Simulation summary

Crystal  Space group  Theory  Result
Rb2InNp3O12  C2/m  r²SCAN  total ms (with SOC) 0.05 μB per formula unit
Cu2 Ge1 Si1 Y2  P-6m2  r²SCAN  free-carrier plasma energy without interband screening 2.69 eV; lowest of the three principal unscreened plasma energies 1.79 eV; lowest volume plasmon energy Ep 14.82 eV; localized surface plasmon resonance quality factor −ε1/ε2 at 633 nm 0.52; αs (opaque sample) 46 %; visible light transmittance of a 10 nm film 41 %
Br6 Se1 Tl2  P21/c  r²SCAN+rVV10  average volume per atom 30.4 Å3/atom
Au4 Zn2 Zr3  C2/m  r²SCAN  shear modulus 51.7 GPa; modulus of elasticity 138 GPa; transverse contraction ratio 0.33; ρ_calc 12.4 g cm⁻³; bulk modulus B 135 GPa; universal anisotropy 0.98
Mg5 Ni1 Pt6  Immm  r²SCAN  formation enthalpy -0.77 eV per atom
Nb2 Ni3 S8  Pbam  r²SCAN  c-axis electron effective mass 0.28 m₀; electron effective mass along b 5.8 m₀; me*[100] 9.0 m₀
F9 Sr4  I4/mmm  r²SCAN  mean net atomic charge of Sr from Bader analysis 1.73 e; mean net atomic charge of F from Bader analysis -0.77 e
HfZrIr2Sb2  Pm  r²SCAN  Pugh ratio (K/G) 2.14; compressional wave velocity 4.77 km/s; transverse acoustic velocity 2.56 km/s; average elastic wave velocity vm 2.86 km/s; Debye temperature TD 308 K; minimum lattice thermal conductivity 0.72 W/(m K)